Simulation summary

NiTa₂O₆ (Cmmm, orthorhombic) by LDA (remark: not the ground state; doubtful: it includes the strain energy of another functional's geometry) → formation energy per atom -2.77 eV/atom
CaTa2O6 (P4/mmm) by r²SCAN → formation energy per atom -3.26 eV/atom
CdBeZn₂S₄ (I4̄2m, tetragonal) by GGA-PBEsol → formation energy per atom -0.84 eV/atom
BaHfPb₂O₆ (P4mm, tetragonal) by r²SCAN → formation energy per atom -2.37 eV/atom
NiAuCu₂In₈ (I4/mmm, tetragonal) by PET-OMat-S (machine-learned potential) → formation energy per atom -0.11 eV/atom
NiFe₈Pt (Cmmm, orthorhombic) by GGA-PBEsol → formation energy per atom 0.00 eV/atom
Ni₃Au₂CuSn₂ (Pm, monoclinic) by GGA-PBEsol → formation energy per atom -0.06 eV/atom
SmNi3B2 (P6/mmm) by MACE-MPA-0 (machine-learned potential) (remark: doubtful: it relaxed to a cell whose proportions differ from the given one's by over 8%) → formation energy per atom -0.42 eV/atom
C6H6ClN (P21/m) by PET-OMat-S+D3(BJ) (machine-learned potential) → formation energy per atom -0.12 eV/atom
Ag₂SbOF₅ (Imm2, orthorhombic) by AM05 → formation energy per atom -1.41 eV/atom
Ba₂Ag₄InPb₃ (P4̄m2, tetragonal) by HSE → formation energy per atom -0.32 eV/atom
MoSi₇C₈ (P3m1, trigonal) by TPSS (remark: doubtful: it includes the strain energy of another functional's geometry) → formation energy per atom -0.21 eV/atom
Ba₂GaNbO₆ (P4/mmm, tetragonal) by HSE → formation energy per atom -2.72 eV/atom
MnAu₂Al (Pmmm, orthorhombic) by r²SCAN → formation energy per atom -0.36 eV/atom
VPt (P4/nmm, tetragonal) by LDA → formation energy per atom -0.38 eV/atom
Nb₆Ga₂C (I4/mmm, tetragonal) by GGA-PBEsol → formation energy per atom -0.26 eV/atom
VFe₅ (Cmmm, orthorhombic) by GGA-PBEsol (remark: doubtful) → formation energy per atom -0.10 eV/atom
CsMn₂F₅ (Imma, orthorhombic) by PBE+U → formation energy per atom -2.90 eV/atom
Ru₂CuAl₄ (R3̄m, rhombohedral) by r²SCAN → formation energy per atom -0.54 eV/atom
Fe₂PtNi₄ (Imm2, orthorhombic) by HSE (remark: doubtful: it includes the strain energy of another functional's geometry) → formation energy per atom -0.20 eV/atom
CoWAs₂ (P6₃/mmc, hexagonal) by LDA → formation energy per atom -0.23 eV/atom
Ti₅CoZn₄ (P4/mmm, tetragonal) by PET-OMat-S (machine-learned potential) → formation energy per atom -0.23 eV/atom
Zr5Ni4Al (P4/m) by MACE-MPA-0 (machine-learned potential) → formation energy per atom -0.45 eV/atom
HfZrGeO6 (I4mm) by r²SCAN → formation energy per atom -2.83 eV/atom